First-principles data

Mg2AuN in R3m, #160 | LAK | calculated band gap 0.00 eV
Ti3Pd5 in P4/mmm | HISS | calculated band gap 0.00 eV
ordered Cs$_{0.5}$Rb$_{0.5}$Br in R$\bar{3}$m | DD-RSH-CAM | calculated band gap 7.62 eV
Pd$_6$InSb in P$\bar{6}$m2 | HSE06 | calculated band gap 0.00 eV
CaPdGe in P6$_3$/mmc | HSE06 | calculated band gap 0.00 eV
MgHfN$_2$ in R$\bar{3}$m, -1.5% uniaxial strain along [0001] | HSE06 | calculated band gap 1.84 eV
MgLaMn$_2$Al in F222 | r2SCAN+SOC | calculated band gap 0.00 eV
Rb$_3$NbSeTe$_3$ in R3m | GLLB-SC | calculated band gap 2.25 eV